## Cl_O in a-InGaZnO4, charge +1, as a chloride ion, with Cl bonded to In at 2.55 Å, In at 2.57 Å, In at 2.72 Å
r²SCAN results
remark: a learned potential made the glass
highest harmonic vibrational frequency of the defect atoms (host fixed): 268 cm-1
Bader charge of that Cl: -0.64 e